{"formula": "Mn2CuAl", "sg": "Pmmm", "xc": "LDA", "average DOS within approximately ±0.2 eV of the Fermi level [states/eV per atom]": 0.940, "mean Fermi velocity ⟨vF⟩ [10⁵ m/s]": 2.597, "near-EF spin polarization [%]": 15.38, "largest on-site spin moment [Bohr magnetons]": 2.204}
{"formula": "NiCrCoO4", "sg": "Imma", "xc": "PBE+U", "length of lattice vector a [Å]": 5.812, "b-axis lattice constant [Å]": 6.053, "c-axis length [Å]": 8.093}
{"formula": "ScZnInO4", "sg": "R3m", "xc": "MACE-MPA-0+D3(BJ) (machine-learned potential)", "lowest zone-centre optic mode frequency (negative when imaginary) [cm-1]": 76.87}
{"formula": "GaN5O14", "sg": "I-4", "xc": "r2SCAN", "calculated minimum direct energy gap [eV]": 2.060}
{"formula": "PbHfBa2O6", "sg": "P4/mmm", "xc": "r2SCAN", "volume [A^3/atom]": 15.1}
{"formula": "LaBiGa2O6", "sg": "P4/mmm", "case": "at 12 GPa", "xc": "PBE", "calculated band-gap energy [eV]": 2.81}
{"formula": "Fe2BiAlO6", "sg": "R3", "case": "[0001] axis strained uniaxially by +0.75%", "xc": "PBEsol", "mh* (harmonic average over directions) [m_0]": 1.723, "largest on-site spin moment [Bohr magnetons]": 3.646, "energy difference ΔE with respect to the unstrained lattice [meV per atom]": 0.229, "tension-positive uniaxial stress [GPa]": 1.108}
{"formula": "NiW", "sg": "P4/mmm", "case": "-0.8% biaxial strain parallel to (001)", "xc": "r2SCAN", "remark": "without LO-TO splitting", "top zone-centre optical mode [cm-1]": 231}